Calculated properties

| formula | space group | system | theory | remark | result |
|---|---|---|---|---|---|
| Ruddlesden-Popper K3Zn2F7(1 0 1) | - | terminated by half a plane of K over F, K and F | r2SCAN | - | E_CBM − ESS (lowest unoccupied surface state) 0.22 eV; azimuthally averaged tensile surface stress 0.7 N/m |
| TiNb3S6(0001) | P6_322 | terminated by half a plane of Ti over 3 S | r2SCAN | - | surface energy per unit area 0.98 J m-2 |
| LiHo3Ge2O8F2 | C2/c | missing Li atom | r2SCAN with HSE06 band edges | further charges may be stable; 4f levels left out | charge-state transition level (0/−1) referenced to the VBM 1.60 eV; charge-state transition level (0/−1) under the CBM 4.58 eV |
| InSb0.378P0.622 | F-43m | random solid solution | HSE06 | - | theoretical electronic band gap 0.71 eV |
| Y3CoO6(1 0 0) | Cmc2_1 | terminated by half a plane of O over Y, half a plane of O and YCoO2 | r2SCAN+U | - | surface energy per unit area 1.48 J m-2 |
| PuMoB4(1 0 0) | Pbam | terminated by B (out of PuMoB2) over B, PuMoB (out of PuMoB2) and B | r2SCAN | - | μ_loc (topmost Pu atoms) 4.56 μB |
| tellurite (TeO2) | - | F-on-O substitution, growth environment most conducive to this defect, lattice site 8c (0.21, 0.08, 0.67) | r2SCAN+rVV10 with HSE06 band edges | - | E_form (EF at midgap) 0.27 eV |
| monoclinic ZrO2 | P2_1/c | pair made of a C-on-O substitution and a missing O atom | HSE06 | - | metastable charge-state transition level (+5/+4) referenced to the VBM 2.52 eV; metastable charge-state transition level (+5/+4) under the CBM 2.69 eV; metastable charge-state transition level (+4/+3) referenced to the VBM 2.64 eV; metastable charge-state transition level (+4/+3) under the CBM 2.56 eV; metastable charge-state transition level (+3/+2) referenced to the VBM 2.81 eV; metastable charge-state transition level (+3/+2) under the CBM 2.40 eV |